gaseous YH(OiPr)2, name: hydridodiisopropoxoyttrium; ωB97X-D3(BJ); Y-H distance (center to ligand): 2.042 Å; Y-O distance (center to ligand): 2.018 Å; H-Y-O angle: 120 degrees; O-Y-O angle: 121 degrees